{"formula": "V6PbGe", "sg": "P-6m2", "xc": "PET-OMAD-S (machine-learned potential)", "single-crystal elastic constant C11 [GPa]": -19.97, "single-crystal elastic constant C12 [GPa]": 386.4, "single-crystal elastic constant C13 [GPa]": 108.9, "single-crystal elastic constant C33 [GPa]": 297.0, "single-crystal elastic constant C44 [GPa]": -19.58}
{"formula": "MoS2", "case": "two-dimensional crystal, both in-plane lattice constants changed by +3.6%", "xc": "non-SCC DFTB+LJ (tight binding)", "computed minimum direct energy gap [eV]": 1.230}
{"formula": "PbBi2Te4", "case": "two-dimensional crystal", "xc": "HSE03", "computed band gap [eV]": 1.26}
{"formula": "MgGeN2", "sg": "P3m1", "xc": "DFT-PBE", "remark": "without LO-TO splitting", "highest-frequency Γ mode without LO–TO splitting [1/cm]": 794}